Simulation summary

Task: estimate the r²SCAN result for In substituting for Ca in a sheet of CaTlBr3 (1 in 6).
Answer: EA 4.29 eV

Q: What does HISS give for the (11-20) surface plane of rhombohedral GdCuO2 (R-3m) (film 7.2 angstroms in thickness)?
A: The EA is 1.30 eV.

Q: What does HISS give for the (010) surface plane of monoclinic PbSnS2 (C2/m) (film 4.1 angstroms in thickness)?
A: The EA is 3.12 eV.

Q: What does PBEsol give for the (010) surface plane of monoclinic CdHg2S3 (Cc) (film 12.4 angstroms in thickness)?
A: The EA is 4.93 eV.

Task: estimate the HSE06 result for the (010) surface plane of orthorhombic Al2BAs3 (Imm2) (film 22.8 angstroms in thickness).
Answer: EA 3.75 eV

Q: What does HSEsol give for the (010) surface of Mg2Zn3SSe4 (Cm) (6.0 Å film)?
A: The EA is 3.25 eV.

Task: estimate the r²SCAN result for the (11-20) surface plane of rhombohedral KClF6 (R-3) (film 11.2 angstroms in thickness).
Answer: EA 5.13 eV

Q: What does SCAN+rVV10 give for the (010) surface plane of orthorhombic RaAg2SnS4 (I222) (film 10.8 angstroms in thickness)?
A: The EA is 4.09 eV.

Q: What does PBEsol give for the (100) surface plane of tetragonal BaCdBiF (P4/nmm) (film 9.3 angstroms in thickness)?
A: The EA is 2.47 eV.

Task: estimate the r²SCAN result for the (010) surface of lithium azide (LiN3) (C2/m) (8.2 Å film).
Answer: EA 1.78 eV

Task: estimate the HSE06 result for a two-dimensional (2D) nanosheet of triclinic PtTeCl2 (P-1) (4 monolayers).
Answer: EA 5.53 eV

Task: estimate the PBEsol result for the (11-20) surface of MgCdSTe (R3m) (8.6 Å film).
Answer: EA 3.83 eV

Q: What does BLYP give for the (001) surface plane of scheelite-type RbO4I (film 12.9 angstroms in thickness)?
A: The EA is 4.68 eV.

Q: What does HSE06 give for the (100) surface of In3Al2P3As2 (Imm2) (6.1 Å film)?
A: The EA is 4.58 eV.

Q: What does PBEsol give for a two-dimensional (2D) nanosheet of trigonal HfSn2Se6 (P-31m) (3 monolayers)?
A: The EA is 5.78 eV.

Q: What does HSEsol give for the (10-10) surface plane of hexagonal CdZn2S2Se (P6_3mc) (film 3.4 angstroms in thickness)?
A: The EA is 3.19 eV.

Q: What does PBEsol give for the (11-20) surface plane of trigonal SrBeAsH (P3m1) (film 5.9 angstroms in thickness)?
A: The EA is 3.25 eV.

Q: What does HSE06 give for the (101) surface of anatase TiO2 (I41/amd) (3.5 Å film)?
A: The EA is 4.06 eV.
As measured, TiO2 (anatase, I41/amd) has an electron affinity of 4.2 eV.

Q: What does rev-vdW-DF2 give for a two-dimensional (2D) nanosheet of monoclinic PtNiS4 (P2/m) (1L)?
A: The EA is 5.64 eV.

Task: estimate the PBEsol result for the (001) surface plane of tetragonal titanium orthosilicate (P-42_1m) (film 11.4 angstroms in thickness).
Answer: EA 3.47 eV

Task: estimate the MVS result for a two-dimensional (2D) nanosheet of low-temperature chromic iodide (2 monolayers).
Answer: EA 5.26 eV

Q: What does rev-vdW-DF2 give for a sheet of In2TeSe (P-3m1) (2 layers)?
A: The EA is 4.97 eV.

Q: What does vdW-DF2 give for a two-dimensional (2D) nanosheet of monoclinic Hf5Se6Te4 (Cm) (1L)?
A: The EA is 5.06 eV.

Q: What does r²SCAN give for a film with its surfaces parallel to the (010) planes of HgGa2Se2 (~9 Å slab cut parallel to {11-20} of the hexagonal parent structure, with S occupying the outermost Se sites)?
A: The EA is 4.01 eV.